Calculated properties

| Crystal | Space group | Case | Method | Remark | Thermoelectric power at 600 K and a carrier density of 1e+18 cm⁻³ [μV K⁻¹] | Thermoelectric power at 600 K and a carrier density of 1e+19 cm⁻³ [μV K⁻¹] | Thermoelectric power at 600 K and a carrier density of 1e+20 cm⁻³ [μV K⁻¹] | Thermoelectric power at 600 K and a carrier density of 1e+21 cm⁻³ [μV K⁻¹] |
|---|---|---|---|---|---|---|---|---|
| tetragonal WSi2 | No. 139 | valence-band holes | r²SCAN + spin-orbit coupling | The undoped crystal's own electrons and holes change the coefficient by 10 μV/K or more up to 10²⁰ per cm³ at 300 K, up to 10²¹ at 600 K and up to 10²¹ at 900 K, and the second set's often at heavier doping and lower temperature too. Those values, of which some even have their sign reversed, hang on the overlap, and on giving electrons and holes the same relaxation time. HSE06 gives these bands no gap | -1 | -1 | -1 | 6 |
| TeSO4 | Ima2 | electrons | HSE06 + spin-orbit coupling | - | -691 | -493 | -296 | -113 |